Simulation summary

Si (silicon), W interstitial (W_i), neutral, 1e20 defects/cm³, 300 K, relaxation-time approximation by PBEsol (partly with r2SCAN force constants) + T-matrix and Boltzmann transport (remark: the same calculation in r2SCAN missed its lab check; from a small supercell, whose images affect the defect strongly) => phonon frequency at 50% cumulative lattice thermal conductivity 1.0 THz, phonon mean free path ℓ at which the normalised accumulated κ is 50% 1100 nm
c-boron nitride, C interstitial (C_i), charge +1, 1 unpaired electron, no free-carrier scattering, 1e20 defects/cm³, 300 K, relaxation-time approximation by HSE06 (partly with r2SCAN force constants) + T-matrix and Boltzmann transport (remark: the same calculation in r2SCAN missed its lab check on dopants that give free carriers; the defect's scattering is probably a little low; leaves out scattering by the defect's spin or reorientation; from a small supercell, whose images affect the defect strongly) => phonon frequency at 50% cumulative lattice thermal conductivity 6.1 THz, phonon mean free path ℓ at which the normalised accumulated κ is 50% 530 nm
4H-silicon carbide, Zn on the C site (ZnC), 4H polytype, hexagonal (h) C site, neutral, 2 unpaired electrons, 1e20 defects/cm³, 300 K, relaxation-time approximation by r2SCAN + T-matrix and Boltzmann transport (remark: this method missed its lab check; leaves out scattering by the defect's spin or reorientation; may not be converged in the phonon mesh) => phonon frequency at 50% cumulative lattice thermal conductivity 2.1 THz, phonon mean free path ℓ at which the normalised accumulated κ is 50% 1300 nm
β-Ga2O3 [C2/m], As on O's site, threefold (two tetrahedral Ga neighbors) O site, charge +1, no free-carrier scattering, 1e20 defects/cm³, 300 K, relaxation-time approximation by PBEsol (partly with r2SCAN force constants) + T-matrix and Boltzmann transport (remark: the same calculation in r2SCAN missed its lab check on dopants that give free carriers; the defect's scattering is probably a little low) => phonon frequency at 50% cumulative lattice thermal conductivity 2.0 THz, phonon mean free path ℓ at which the normalised accumulated κ is 50% 69 nm
GaAs (gallium arsenide), Ti on the Ga site (TiGa), charge +1, no free-carrier scattering, 1e20 defects/cm³, 300 K, relaxation-time approximation by PBEsol (partly with r2SCAN force constants) + T-matrix and Boltzmann transport (remark: the same calculation in r2SCAN missed its lab check on dopants that give free carriers; the defect's scattering is probably a little low; from a small supercell, whose images affect the defect strongly) => phonon frequency at 50% cumulative lattice thermal conductivity 1.4 THz, phonon mean free path ℓ at which the normalised accumulated κ is 50% 150 nm
cubic C (carbon) [Fd-3m], substitutional Sc impurity (ScC), charge -1, no free-carrier scattering, 1e20 defects/cm³, 300 K, relaxation-time approximation by PBEsol (partly with r2SCAN force constants) + T-matrix and Boltzmann transport (remark: the same calculation in r2SCAN missed its lab check on dopants that give free carriers; may not be converged in the phonon mesh; from a small supercell, whose images affect the defect strongly) => phonon frequency at 50% cumulative lattice thermal conductivity 9.8 THz, phonon mean free path ℓ at which the normalised accumulated κ is 50% 180 nm
rutile tin dioxide, Y on the Sn site (YSn), charge -1, no free-carrier scattering, 1e20 defects/cm³, 300 K, relaxation-time approximation by r2SCAN + T-matrix and Boltzmann transport (remark: this method missed its lab check on dopants that give free carriers; the defect's scattering is probably a little low) => phonon frequency at 50% cumulative lattice thermal conductivity 2.9 THz, phonon mean free path ℓ at which the normalised accumulated κ is 50% 74 nm
zinc blende GeSi, Mg on the Si site (MgSi), ordered model, charge -2, no free-carrier scattering, 1e20 defects/cm³, 300 K, relaxation-time approximation by r2SCAN + T-matrix and Boltzmann transport (remark: this method missed its lab check on dopants that give free carriers; the change in the bonds probably reaches beyond the atoms calculated; the real, disordered material conducts heat much less well) => phonon frequency at 50% cumulative lattice thermal conductivity 1.5 THz, phonon mean free path ℓ at which the normalised accumulated κ is 50% 700 nm
MgO (magnesium oxide), K on the Mg site (KMg), charge -1, no free-carrier scattering, 1e20 defects/cm³, 300 K, relaxation-time approximation by r2SCAN + T-matrix and Boltzmann transport (remark: this method missed its lab check on dopants that give free carriers; the defect's scattering is probably a little low) => phonon frequency at 50% cumulative lattice thermal conductivity 5.6 THz, phonon mean free path ℓ at which the normalised accumulated κ is 50% 36 nm
InAs (indium arsenide), arsenic vacancies, charge +1, no free-carrier scattering, 1e20 defects/cm³, 300 K, relaxation-time approximation by PBEsol (partly with r2SCAN force constants) + T-matrix and Boltzmann transport (remark: the same calculation in r2SCAN missed its lab check on dopants that give free carriers; the defect's scattering is probably a little low; the host's gap nearly or wholly closes in this functional; a lower structure may have been missed; this charge state may not be the stable one) => phonon frequency at 50% cumulative lattice thermal conductivity 0.67 THz, phonon mean free path ℓ at which the normalised accumulated κ is 50% 220 nm
InP (indium phosphide), Cu interstitial (Cu_i), charge +1, no free-carrier scattering, 1e20 defects/cm³, 300 K, relaxation-time approximation by HSE06 (partly with r2SCAN force constants) + T-matrix and Boltzmann transport (remark: the same calculation in r2SCAN missed its lab check on dopants that give free carriers; the defect's scattering is probably a little low; rough, as it relaxed to another structure than r2SCAN's; that move may be an artifact of one k-point) => phonon frequency at 50% cumulative lattice thermal conductivity 1.2 THz, phonon mean free path ℓ at which the normalised accumulated κ is 50% 260 nm
alpha-alumina, Ga on the Al site (GaAl), neutral, 1e20 defects/cm³, 300 K, relaxation-time approximation by HSE06 (partly with r2SCAN force constants) + T-matrix and Boltzmann transport (remark: the same calculation in r2SCAN missed its lab check) => phonon frequency at 50% cumulative lattice thermal conductivity 4.4 THz, phonon mean free path ℓ at which the normalised accumulated κ is 50% 47 nm
monoclinic HfO2 [P21/c], Be on Hf's site, charge -2, Be relaxed off the site, like an interstitial beside a vacancy, no free-carrier scattering, 1e20 defects/cm³, 300 K, relaxation-time approximation by r2SCAN + T-matrix and Boltzmann transport (remark: this method missed its lab check on dopants that give free carriers; the defect's scattering is probably a little low; the host's anharmonic force constants fit less well than usual) => phonon frequency at 50% cumulative lattice thermal conductivity 2.1 THz, phonon mean free path ℓ at which the normalised accumulated κ is 50% 29 nm
bixbyite In2O3 [Ia-3], Al on In's site, S6-symmetric In site, neutral, 1e20 defects/cm³, 300 K, relaxation-time approximation by r2SCAN + T-matrix and Boltzmann transport (remark: this method missed its lab check) => phonon frequency at 50% cumulative lattice thermal conductivity 1.5 THz, phonon mean free path ℓ at which the normalised accumulated κ is 50% 120 nm
cubic boron arsenide, P on the B site (PB), neutral, 1e20 defects/cm³, 300 K, relaxation-time approximation by PBEsol (partly with r2SCAN force constants) + T-matrix and Boltzmann transport (remark: the same calculation in r2SCAN missed its lab check; rough, as its electronic state depends on the k-points; the force constants are rough) => phonon frequency at 50% cumulative lattice thermal conductivity 4.2 THz, phonon mean free path ℓ at which the normalised accumulated κ is 50% 130 nm
Ge (germanium), Si interstitial (Si_i), neutral, 1e20 defects/cm³, 300 K, relaxation-time approximation by HSE06 (partly with r2SCAN force constants) + T-matrix and Boltzmann transport (remark: the same calculation in r2SCAN missed its lab check; from a small supercell, whose images affect the defect strongly) => phonon frequency at 50% cumulative lattice thermal conductivity 0.93 THz, phonon mean free path ℓ at which the normalised accumulated κ is 50% 1200 nm
AlN (aluminum nitride), Sn on the Al site (SnAl), charge -1, no free-carrier scattering, 1e20 defects/cm³, 300 K, relaxation-time approximation by HSE06 (partly with r2SCAN force constants) + T-matrix and Boltzmann transport (remark: the same calculation in r2SCAN missed its lab check on dopants that give free carriers; the defect's scattering is probably a little low) => phonon frequency at 50% cumulative lattice thermal conductivity 6.5 THz, phonon mean free path ℓ at which the normalised accumulated κ is 50% 47 nm
rhombohedral ZnInGaO4 (indium gallium zinc oxide) [R3m], Mg on the In site (MgIn), ordered model, charge -1, no free-carrier scattering, 1e20 defects/cm³, 300 K, relaxation-time approximation by r2SCAN + T-matrix and Boltzmann transport (remark: this method missed its lab check on dopants that give free carriers; the defect's scattering is probably a little low; the real, disordered material conducts heat much less well) => phonon frequency at 50% cumulative lattice thermal conductivity 1.7 THz, phonon mean free path ℓ at which the normalised accumulated κ is 50% 210 nm
zinc-blende AlP [F-43m], interstitial Si, charge +2, no free-carrier scattering, 1e20 defects/cm³, 300 K, relaxation-time approximation by PBEsol (partly with r2SCAN force constants) + T-matrix and Boltzmann transport (remark: the same calculation in r2SCAN missed its lab check on dopants that give free carriers; the defect's scattering is probably a little low) => phonon frequency at 50% cumulative lattice thermal conductivity 2.6 THz, phonon mean free path ℓ at which the normalised accumulated κ is 50% 120 nm